Pd_W substitutional defect in amorphous W<sub>36</sub>Si<sub>14</sub>N<sub>50</sub>, mean over sites by RPBE on r²SCAN geometries (remark: not checked against measurements; a learned potential made the glass; only 1 site gave a value; sites were chosen for an easy hop of the host's atom) -> binding energy to a neighbouring W vacancy (positive if they attract) 0.73 eV
Ru_W substitutional defect in amorphous W<sub>39</sub>Si<sub>23</sub>N<sub>38</sub>, mean over sites by DFT-r2SCAN (remark: not checked against measurements; a learned potential made the glass; some hops differ from the host atom's; sites were chosen for an easy hop of the host's atom) -> binding energy to a neighbouring W vacancy (positive if they attract) 0.10 eV
Mg_W substitutional defect in amorphous Ru<sub>46</sub>W<sub>28</sub>N<sub>26</sub>, mean over sites by DFT-r2SCAN (remark: not checked against measurements; a learned potential made the glass; only 2 sites gave a value; sites were chosen for an easy hop of the host's atom) -> binding energy to a neighbouring W vacancy (positive if they attract) -0.30 eV, barrier to hop into a neighbouring W vacancy 0.20 eV, activation energy of the vacancy hop relative to W's own (barrier difference less binding) -0.80 eV